DFT results

Formula; Symmetry; Case; Theory; Work function [eV]
rhodium zinc antimonide Rh₃Zn₂Sb; P3̄m1; (112̄0) surface plane, 4.3 Å film; WC; 4.4